dimerized Si(100) slab (2×1 reconstruction, one terminal H per dimer atom), band of the bend of SiH bonded to three Si (8 modes per cell) at the reacting site after the step Si-H* + Hf(MeCp)2Me(OMe) → Si-Hf(MeCp)2(OMe)* + CH4, 1.2 nm² per periodic cell by r2SCAN+rVV10 (remark: the product may have lower forms) => harmonic wavenumber (intensity-weighted mean) 626 cm-1, harmonic wavenumber with D in place of H 462 cm-1
monoclinic HfO2 [P21/c], Ti on Hf's site next to interstitial H, charge 0, C1 symmetry, local vibrational mode: the highest of 3, mainly a stretch of O-H by PBEsol at r2SCAN's lattice (remark: rough, as the stretch pulls hard on its neighbours) => harmonic wavenumber 3013 cm-1